Simulation summary

## BaCu2Si (space group Pmmn), on the lattice of BaNi2Si
r2SCAN+rVV10 results
density of states N(E) averaged over approximately EF ± 0.2 eV: 0.341 states/eV per atom

## W4Se5Te3 (space group P3m1)
optB88-vdW results
calculated bandgap: 0.41 eV